- ZrHfN2 in P-6m2: PW91 ΔH_f -1.73 eV/atom